{"compound": "amorphous Ga2O3", "system": "Ga atom (bonded to 4 O; 2.63 Å from the defect) at an O vacancy with one H 3.0 Å away (charge -1; as H on metal; the missing O was bonded to 3 Ga; the metals nearest to the vacant site are Ga at 1.5 Å, Ga at 1.8 Å, Ga at 2.3 Å, Ga at 3.2 Å and Ga at 3.5 Å)", "method": "DFT-r2SCAN", "remark": "not checked against measurements; a learned potential made the glass; metals trap two of the electrons; without the cell's charged background, about 0.2 eV higher per unit of positive charge; with the core hole its sign may differ", "initial-state ΔBE(Ga 1s) vs. the Ga mean in the defect-free film [eV]": 0.09, "Ga 1s BE shift (initial state only, same atom, defective minus pristine) [eV]": -0.32}
{"compound": "amorphous gallium zinc oxide with an atomic Ga:Zn ratio of 1:1", "system": "Ga atom (with a share of the trapped electrons; neighbours O at 1.86, 1.91 and 1.91 Å; nearest metal Zn at 2.57 Å; 1.55 Å from the defect) at an O vacancy (charge 0; the missing O was bonded to 1 Ga and 2 Zn; nearest metals Ga at 1.5 Å, Zn at 1.6 Å, Zn at 1.7 Å, Zn at 3.5 Å and Zn at 3.6 Å)", "method": "DFT-r2SCAN", "remark": "not checked against measurements; a learned potential made the glass; with the core hole its sign may differ", "initial-state ΔBE(Ga 1s) vs. the Ga mean in the defect-free film [eV]": 0.35, "Ga 1s BE shift (initial state only, same atom, defective minus pristine) [eV]": 0.45}